Relaxed structures from a DFT study of the gas-phase ligand exchange WHBr4 + AlH3 → WH2Br3 + AlH2Br

They can include metastable forms and fragments. Learned potentials proposed many of the starting structures.

The products' complex (1 Al, 4 Br, 4 H and 1 W atoms, doublet), relaxed in ωB97X-V:
10
pbc="F F F"
W 0.33 -0.254 1.166
Br 1.841 -0.417 -1.011
Br -1.264 0.58 2.725
Br -1.45 -0.683 -2.961
Br 2.041 -1.389 2.437
H 0.289 1.288 0.431
Al -0.275 0.616 -1.524
H -0.382 -1.655 0.607
H -0.212 2.159 -1.788
H -0.919 -0.245 -0.083

The reactants' complex (1 Al, 4 Br, 4 H and 1 W atoms, doublet), relaxed in ωB97X-D3(BJ):
10
pbc="F F F"
W -0.968 -0.179 0.458
Br -1.818 0.489 -1.73
Br -2.023 -2.333 0.185
Br -1.989 1.566 1.711
Br 0.379 -1.095 2.277
H 0.286 1.103 0.276
Al 1.513 0.368 -0.682
H 1.505 0.946 -2.143
H 0.335 -0.906 -0.539
H 2.78 0.042 0.187
